Task: estimate the HSE03 result for hexagonal manganese(II) telluride (space group P6₃/mmc, #194).
Answer: net magnetic moment μ 0.00 Bohr magnetons per atom

Q: What does PBE+U give for K2MnO2 (space group Ibam)?
A: The net magnetic moment μ is 0.00 Bohr magnetons per atom.

Q: What does LDA give for hexagonal TiIn (space group P6̄m2, #187)?
A: The net magnetic moment μ is 0.00 Bohr magnetons per atom.

Task: estimate the PBEsol result for tetragonal La₂TiFeO₆ (space group P4/mmm, #123) (at 5 GPa) (remark: doubtful).
Answer: net magnetic moment μ 0.14 Bohr magnetons per atom

Task: estimate the PW91 result for cubic Ag₂NiSn (space group F4̄3m, #216) (in the unit cell of Cu₂NiSn).
Answer: net magnetic moment μ 0.00 Bohr magnetons per atom

Q: What does PBEsol give for orthorhombic Fe₂PdPt₃Ni₂ (space group Pmmm, #47)?
A: The net magnetic moment μ is 1.17 Bohr magnetons per atom.

Task: estimate the PBE+U result for orthorhombic FeGaF₅ (space group Cmcm, #63).
Answer: net magnetic moment μ 0.00 Bohr magnetons per atom

Task: estimate the PBE+U result for triclinic RbV₃P₅O₁₉ (space group P1, #1).
Answer: net magnetic moment μ 0.04 Bohr magnetons per atom